Simulation summary

fluorinated monoclinic HfO2(001), with 7.6 bridging F per nm², recoil ejection of Hf from the surface, kick 25° from the outward normal at a random open azimuth to the Hf atom, which has 4 Hf-O and 2 Hf-F bonds to the surface and lies 1.13 Å below the highest atom, 1.06 nm² cell at 0 K by r2SCAN meta-GGA (remark: not checked against measurements) => vertical dissociation energy for removing a neutral hafnium atom at fixed geometry 25.41 eV